Calculations on initially bare Si0.5Ge0.5(100)-p(2×2) with buckled dimers after adsorption of 1.6 Cl per nm² (in-plane supercell area: 1.23 nm2) with HSE06//r²SCAN+rVV10 (remark: one random arrangement of the alloy; r2SCAN+rVV10 missed its lab check on level shifts) yield an E_v of the slab's upper half relative to E_vac of -5.66 eV and an E_LUMO − E_vac for the upper half of the slab of -4.74 eV.
Calculations on the formation of surface-bound Al(Me-amd) and CH3CH(CH2)CH3 species from adsorbed Al(CH3CH(CH2)CH3)(Me-amd) on the Al/Ru-terminated RuAl(110) facet (Me-amd: N,N'-dimethylacetamidinate) with r²SCAN+rVV10//rev-vdW-DF2 (remark: the same calculation in rev-vdW-DF2 missed its lab check; the slab's lower magnetic state isn't used) yield an activation barrier relative to the adsorbed reactant of 0.36 eV.
With r²SCAN+rVV10, we obtain for one O atom on free-standing monolayer h-BN with a four-atom hole (one B and its three neighbours) (where it lands) a guest–midplane distance of 0.01 Å, a Bader charge on O of -1.61 e, a site-projected magnetic moment of O inside its PAW sphere of 0.00 Bohr magnetons, a d_min(guest O–sheet B) of 1.37 Å, a largest sheet-atom displacement of 0.22 Å and a magnetic moment from the integrated net spin density of 0.00 Bohr magnetons.
Calculations on the recoil ejection of H from the surface of HBr/Si(100) at a coverage of 1.7 HBr per nm² (starting from the clean p(2×2) buckled-dimer surface) (momentum imparted along the outward normal to H lying 0.64 Å below the uppermost atom and held to the surface by 1 H-Si bond, 1.18 nm² surface cell at 0 K) with DFT (r2SCAN) (remark: Bader's method divides the host's own bonds unreliably) yield an average QTAIM charge of the Si atoms directly bonded to it before the impulse of 0.74 e.
Calculations on Al on Ga's site next to Mg on Ga's site in β-Ga2O3 (C2/m) (charge 0, spin 1/2, on the Ga site with 6 O at a mean 2.00 Å and the Ga site with 6 O at a mean 2.00 Å, about C1 symmetry, nucleus: O with 2 Ga at 1.81 to 1.82 Å and 1 Mg at 1.97 Å, 2.88 Å from the atom with the most spin) with hybrid DFT (HSE06) yield a ¹⁷O A-tensor eigenvalue of smallest magnitude of 0.34 MHz, a ¹⁷O A-tensor eigenvalue of intermediate magnitude of 0.49 MHz, a ¹⁷O principal hyperfine coupling constant (largest in magnitude) of -14.1 MHz and a core-polarization contribution to the ¹⁷O isotropic hyperfine coupling constant of 3.82 MHz.
Calculations on a CuInP2S6-type CuBiP2S6 monolayer (with the ferroelectric distortion removed, cell fully relaxed) with r²SCAN+rVV10 (remark: not checked against measurements) yield a relative energy (polar phase taken as zero) of 245.87 meV per 10-atom cell.
Calculations on the Nb-F pair (NbHf–FO) in baddeleyite-type HfO2 (charge -1, spin 1/2, on the O site with 3 Hf at a mean 2.08 Å, about C1 symmetry, nucleus: Hf with 6 O at 2.04 to 2.20 Å and 1 F at 2.22 Å, 3.58 Å from the atom with the most spin) with DD-PBE0 on HSE06 geometries (remark: hardly checked against measurements for such a metal; this charge is never the stable one; the isotropic part lacks core polarization) yield an A_iso(¹⁷⁷Hf) of 6.53 MHz and a dipolar ¹⁷⁷Hf hyperfine coupling constant T (A∥ = a_iso + 2T) of 0.25 MHz.
Calculations on a Zn atom (bonded to 4 O at 1.98 to 2.04 Å) in amorphous In-Zn oxide (In:Zn = 1:5) (defect-free, quenched sample 6) with r²SCAN with semicore states (remark: such values missed their lab check; a learned potential made the glass) yield a ⁶⁷Zn C_Q of 15.8 MHz.
Calculations on SiF3-N(SiH3)2 + H2O2 (O-O intact) in aqueous solution, Si-N bond cleavage (silicon nitride cluster model) (3 additional explicit water molecules, 1 M etchant, associative mechanism, second alternative to the lowest pathway found) with LC-ωPBE-D3(BJ)/SMD//B3LYP-D4 (remark: this method missed its lab check; ωB97M-V's Si-N barriers are far below those from measured etch rates) yield an effective activation Gibbs energy at 25 °C (maximum rise above the lowest preceding minimum, reactants included) of 51.9 kJ/mol.
Calculations on a single oxygen vacancy near the interface between (100)-oriented orthorhombic Hf0.5Zr0.5O2 and the amorphous Al2O3 beneath it (2.3 Å deep in the a-Al2O3 layer measured from interface 1, bonded to 3 Al) with hybrid DFT (HSE06) (remark: one site in one model; a metastable level; this method missed its lab check) yield a thermodynamic transition level (+1/0) with respect to the valence band maximum of orthorhombic Hf0.5Zr0.5O2 of 3.58 eV, a (+1/0) defect level below E_C of o-Hf0.5Zr0.5O2 of 1.99 eV, an ε(+1/0) − E_VBM, a-Al2O3 of 3.17 eV and a (+1/0) charge transition level below the CBM of amorphous Al2O3 of 2.27 eV.
Calculations on dissociation of adsorbed H2 into 2 adsorbed H atoms on Ru(10-15) at a H precoverage of 14.8 nm⁻² (periodic surface cell of 1.35 square nanometres) with harmonic transition-state theory on RPBE//rev-vdW-DF2 (remark: an adsorbed state may be short-lived; it may split as it lands; the layer has a lower arrangement that the search missed) yield a log10(k_f/s⁻¹) at 200 °C of 13.0, a log10(k_f/s⁻¹) at 300 °C of 13.0 and a log10(k_f/s⁻¹) at 400 °C of 13.0.
With DFT-PBEsol, we obtain for perovskite BaZrO3 with 1 Zr replaced by Y and 1 O by F in a supercell of 8 formula units (minimum-energy arrangement among those tried, cell and ions relaxed to zero stress, Cm, pseudocubic directions a ≤ b ≤ c, single-domain state, fixed cell, 0 K) (remark: not checked against measurements; the cell is polar, so this may be a frozen ferroelectric's response) a large-signal permittivity along a over ±1 MV/cm of 53.8, a field-induced polarization along a at 1 MV/cm (stiffer sense) of 4.65 μC/cm², a volumetric energy density on charging to 1 MV cm⁻¹ in the dielectrically stiffer sense along a of 2.30 J/cm³, a change in a-axis polarization from 0 to 1 MV/cm for the field polarity with the larger response of 4.71 μC/cm² and a capacitive energy density at an a-axis electric field of 1 MV/cm with the softer polarity of 2.34 J/cm³.